First-principles data

monoclinic Ba4Lu3HO7I2 (P2_1, #4); r²SCAN; ρ: 6.74 g/cm³; crystal binding energy relative to isolated atoms: 5.66 eV per atom
orthorhombic La2Cu3O6 (Cmmm, #65); GGA-PBEsol; ρ: 6.84 g/cm³; energy above the lowest-energy combination of other phases: 92 meV per atom; Fermi-level density of states: 0.26 per eV per atom
hexagonal ZnGa6ON6 (P6_3, #173); r²SCAN; ρ: 6.04 g/cm³; energy above the lowest-energy combination of other phases: 22 meV per atom; crystal binding energy relative to isolated atoms: 4.35 eV per atom
monoclinic Ni11Pt20Cu4Au4Zn3 (C2/m, #12); r²SCAN; ρ: 16.42 g/cm³; energy above the lowest-energy combination of other phases: 17 meV per atom; crystal binding energy relative to isolated atoms: 4.91 eV per atom; Fermi-level density of states: 0.58 per eV per atom
Y3Bi(CN2)6 (R3); r²SCAN; ρ: 3.25 g/cm³; energy above the lowest-energy combination of other phases: 65 meV per atom; crystal binding energy relative to isolated atoms: 5.99 eV per atom
orthorhombic LiSn2O3(OH)3 (Pnma, #62); r²SCAN+rVV10; ρ: 5.08 g/cm³; energy above the lowest-energy combination of other phases: 8 meV per atom; crystal binding energy relative to isolated atoms: 4.36 eV per atom
orthorhombic Ti2NbB4 (Imm2, #44); r²SCAN; ρ: 5.54 g/cm³; energy above the lowest-energy combination of other phases: 0 meV per atom; crystal binding energy relative to isolated atoms: 6.78 eV per atom; Fermi-level density of states: 0.26 per eV per atom
TiO2(B); r²SCAN+rVV10; ρ: 3.74 g/cm³; energy above the lowest-energy combination of other phases: 13 meV per atom; crystal binding energy relative to isolated atoms: 6.90 eV per atom [lab value: density 3.73 g/cm³ (TiO2(B), monoclinic); TiO2 (phase not stated): cohesive energy 1913 kJ/mol (enthalpy of atomisation at 298.15 K)]
4H-GaN (P6_3mc, #186); r²SCAN; ρ: 6.11 g/cm³; energy above the lowest-energy combination of other phases: -642 meV per atom; crystal binding energy relative to isolated atoms: 4.46 eV per atom [lab value: GaN (wurtzite, P63mc): density 6.1 g/cm³ (300 K), cohesive energy 4.53 eV per atom]
Fe2Co5Si (Pbam); r²SCAN; ρ: 8.23 g/cm³; energy above the lowest-energy combination of other phases: 92 meV per atom; crystal binding energy relative to isolated atoms: 4.86 eV per atom; Fermi-level density of states: 0.53 per eV per atom
Be13C5N2 (Cm); r²SCAN; ρ: 2.43 g/cm³; crystal binding energy relative to isolated atoms: 5.33 eV per atom
monoclinic Tl2CuTaTe4 (C2/c, #15); r²SCAN+rVV10; ρ: 7.45 g/cm³; energy above the lowest-energy combination of other phases: 36 meV per atom; crystal binding energy relative to isolated atoms: 3.67 eV per atom
cubic LaNi7Pt56 (Fm-3m, #225); r²SCAN; ρ: 19.66 g/cm³; energy above the lowest-energy combination of other phases: 43 meV per atom; crystal binding energy relative to isolated atoms: 5.62 eV per atom; Fermi-level density of states: 1.22 per eV per atom
orthorhombic V2SiO4 (Pnma, #62); r²SCAN+U; ρ: 4.16 g/cm³; energy above the lowest-energy combination of other phases: 27 meV per atom
M-type GdTaO4; r²SCAN; ρ: 8.81 g/cm³; energy above the lowest-energy combination of other phases: 6 meV per atom; crystal binding energy relative to isolated atoms: 7.37 eV per atom
rhombohedral Sc5Ta2C6Br (R-3m, #166); r²SCAN; ρ: 6.61 g/cm³; energy above the lowest-energy combination of other phases: 41 meV per atom; crystal binding energy relative to isolated atoms: 6.82 eV per atom; Fermi-level density of states: 0.09 per eV per atom